compound; symmetry; method; result
Ca6ZnAl; I4/mmm, #139; r²SCAN; "interband part of Im ε(ω) at a photon energy of 0.5 eV 78; interband part of Im ε(ω) at a photon energy of 0.75 eV 35; interband part of Im ε(ω) at a photon energy of 1 eV 26; interband part of Im ε(ω) at a photon energy of 1.25 eV 20; interband part of Im ε(ω) at a photon energy of 1.5 eV 11; interband part of Im ε(ω) at a photon energy of 2 eV 4.8"
ScPd7Sb2; I4/mmm, #139; r²SCAN; "average Sc Bader charge 1.67 e; average Pd Bader charge -0.40 e; average Sb Bader charge 0.57 e"
V3CrMn4; P4/mmm, #123; r²SCAN; "minimum vanadium–manganese bond distance d_min 2.58 Å; minimum chromium–manganese bond distance d_min 2.63 Å"
La4SeBr5; C2/m, #12; r²SCAN+rVV10; "average QTAIM atomic volume of La 24.8 Å³; average QTAIM atomic volume of Se 30.7 Å³; average QTAIM atomic volume of Br 38.2 Å³"